At the HISS level, a Si dangling bond (backed by two Si and one O) near the interface of SiO2 on Si(001) (1.3 Å into the Si from interface 1) (remark: one site in one model; one charge is only metastable; the same calculation in HSE06 failed its lab check) shows a transition level above valence band of Si (0/-1) of 1.57 eV.
According to HISS, a missing Si atom close to the HfO₂/Si(001) heterointerface (in Si, 3.1 Å from interface 1 (upper Si(001) face in contact with HfO₂), site coordinated by 4 Si) (remark: one site in one model; includes a wider rearrangement of the stack; the carrier is trapped on other atoms nearby; not converged with the cell's size; the same calculation in HSE06 missed its lab check) has a transition level above valence band of Si (+2/+1) of 0.92 eV.
At the TASK level, V_N defect in the interface region of Si₃N₄ on Si(111) (distance to interface 2 = 5.1 Å, in a-Si₃N₄, Si coordination number 3) (remark: one site in one model; a metastable level in HSE06; not converged with the cell's size; the same calculation in HSE06 missed its lab check) shows a transition level above valence band of Si (0/-1) of 0.31 eV.
According to r2SCAN meta-GGA, an O vacancy near the interface of HfO2/SiO2 on Si(001) (2.2 Å into the amorphous SiO2 from interface 4, the lower (001) face of Si against SiO2, at a site bonded to 2 Si) (remark: one site in one model; one charge is only metastable; the same calculation in HSE06 missed its lab check) has a transition level above valence band of Si (+1/0) of -0.61 eV.
At the TASK level, an O vacancy near the interface of Si4O5N2 on Si(001) (0.6 Å into the amorphous Si4O5N2 from interface 1, at a site bonded to 2 Si) (remark: one site in one model; one charge is only metastable; the same calculation in HSE06 missed its lab check) shows a transition level above valence band of Si (+2/+1) of -0.42 eV, a transition level above valence band of Si (+2/0) of -0.67 eV, a transition level above valence band of Si (+1/0) of -0.92 eV, a transition level above valence band of Si (0/-1) of 1.35 eV and a transition level above valence band of Si (-1/-2) of 1.97 eV.
At the HSE06 hybrid DFT level, interstitial H near the interfaces of ZrO₂ on an interfacial SiO₂ layer on Si(001) (1.0 Å into the Si from interface 1, the upper (001) face of Si against SiO2, bonded to 2 Si at charge +1, bonded to 1 Zr at charge -1) (remark: one site in one model; its depth differs with its charge; this method missed its lab check) shows a transition level above valence band of Si (+1/-1) of 0.13 eV, a transition level below conduction band of Si (+1/-1) of 1.00 eV, a transition level above valence band of amorphous SiO2 (+1/-1) of 4.10 eV, a transition level below conduction band of amorphous SiO2 (+1/-1) of 3.38 eV, a transition level above valence band of amorphous ZrO2 (+1/-1) of 3.22 eV and a transition level below conduction band of amorphous ZrO2 (+1/-1) of 1.84 eV.
At the HSE06 hybrid DFT level, an O vacancy near the interface of Hf₀.₅Zr₀.₅O₂/SiO₂ on Si(001) (1.7 Å into the amorphous SiO2 from interface 3, the second interface of SiO2 with Hf0.5Zr0.5O2, at a site bonded to 2 Si) (remark: one site in one model; not converged with the cell's size; this method missed its lab check) shows a transition level above valence band of Si (+2/0) of 0.07 eV, a transition level below conduction band of Si (+2/0) of 1.06 eV, a transition level above valence band of amorphous Hf0.5Zr0.5O2 (+2/0) of 3.36 eV, a transition level below conduction band of amorphous Hf0.5Zr0.5O2 (+2/0) of 1.95 eV, a transition level above valence band of amorphous SiO2 (+2/0) of 3.91 eV and a transition level below conduction band of amorphous SiO2 (+2/0) of 3.57 eV.